{"compound": "V_O–2H complex near the interface of a-Al2O3 on a-SiO2", "system": "0.5 Å into the a-SiO2 from interface 1", "method": "HISS", "remark": "one site in one model; a lower state of another sort isn't counted; includes a wider rearrangement of the stack; not checked against measurements", "binding energy against dissociation into 2 free H atoms (positive = bound), with charge +2 conserved [eV]": 6.40}
{"compound": "sapphire (Al2O3)", "system": "complex formed by C substituting for O and Ge substituting for Al, charge-state-specific ground-state geometry", "method": "HSE06 hybrid DFT", "remark": "the supercell may bias an open shell's anisotropy; not checked against measurements", "CTL (+1/0) referenced to the valence band edge, cell volume changed hydrostatically by -1.5% [eV]": 2.747, "CTL (+1/0) referenced to the valence band edge, cell volume changed hydrostatically by +1.5% [eV]": 2.739, "CTL (+1/0) referenced to the valence band edge, -2% in-plane biaxial strain on (001) [eV]": 2.774, "CTL (+1/0) referenced to the valence band edge, +2% in-plane biaxial strain on (001) [eV]": 2.519, "CTL (+1/0) from the valence band edge at -1% strain, [100] uniaxial loading, most favourable orientation [eV]": 2.745, "CTL (+1/0) from the valence band edge at +1% strain, [100] uniaxial loading, most favourable orientation [eV]": 2.697}
{"compound": "amorphous In-Zn-O with In:Zn = 1:2", "system": "O atom (bonded to 2 In and 1 Zn; 1.52 Å from the defect) at interstitial H (charge -1; as a hydroxyl; nearest metals Zn at 2.3 Å, Zn at 2.5 Å, In at 2.6 Å, In at 2.6 Å and In at 2.8 Å)", "method": "LAK on r2SCAN geometries", "remark": "such values missed their lab check; a learned potential made the glass; it may ionize in a larger cell; metals trap two of the electrons, and in HSE06 such forms are almost never as stable as charge +1; includes a lasting rearrangement of the glass", "electric quadrupole coupling constant C_Q of the O-17 nucleus [MHz]": 2.82}
{"compound": "an adatom of In on free-standing monolayer 1T-ZrS2", "method": "r2SCAN+rVV10", "remark": "a shallow level, mostly set by the cell's size; depends on the cell's size; such values missed their lab check", "E(+1/0) - E_VBM [eV]": 1.32, "donor ionization energy (+1/0) [eV]": 0.21, "Fermi-level position of the +1/0 charge-state transition, with the vacuum level as zero [eV]": -5.48}
{"compound": "a-InGaZnO (In:Ga:Zn = 3:2:1)", "system": "In atom (neighbours O at 2.13, 2.14, 2.15 and 2.21 Å; nearest metal Zn at 3.13 Å; 2.16 Å from the defect) with the most spin in its sphere at an O vacancy with one H 3.1 Å away (charge 0; as H on metal; the missing O was bonded to 2 In and 2 Ga; the metals nearest to the vacant site are Zn at 2.2 Å, In at 2.2 Å, In at 2.3 Å, In at 2.5 Å and Ga at 3.6 Å)", "method": "LAK on r2SCAN geometries", "remark": "not checked against measurements; a learned potential made the glass; it may ionize in a larger cell; the isotropic part lacks core polarization; this form is never the stable one in HSE06", "isotropic hyperfine parameter a for In-115 [MHz]": 3416, "smallest-magnitude principal value of the ¹¹⁵In hyperfine tensor [MHz]": 3351, "¹¹⁵In hyperfine coupling tensor principal component (intermediate in magnitude) [MHz]": 3356, "principal value of A(¹¹⁵In) with the largest magnitude [MHz]": 3543}
{"compound": "excess nitrogen atom in a-W2C", "system": "avg. across cells", "method": "r2SCAN meta-GGA", "remark": "not checked against measurements; a most stable site has a host atom moved to another place, and a lower one may have been missed; the chain of hops may not join up in DFT; a learned potential made the glass", "zero-point vibrational correction to Ea for diffusion [eV]": -0.03}
{"compound": "H interstitial near the o-Hf0.5Zr0.5O2(100)/a-Al2O3 interface", "system": "3.6 Å into the amorphous Al2O3 from interface 1, bonded to 1 O at charge +1, bonded to 2 Al at charge -1, Fermi level at the VBM of orthorhombic Hf0.5Zr0.5O2, against H2 molecules", "method": "HISS", "remark": "one site in one model; not checked against measurements", "ΔHf (q = 0) [eV]": 2.61, "ΔHf (q = -1) [eV]": 5.71}
{"compound": "wurtzite ZnO", "space_group": "P63mc", "system": "K on Zn's site, charge 0, spin 1/2, about Cs symmetry, nucleus: Zn with 4 O at 1.95 to 1.98 Å, 3.32 Å from the atom with the most spin", "method": "DD-PBE0 on HSE06 geometries", "quadrupole coupling constant of ⁶⁷Zn [MHz]": -3.60, "atomic spin population (Voronoi partitioning) [electrons]": -0.002}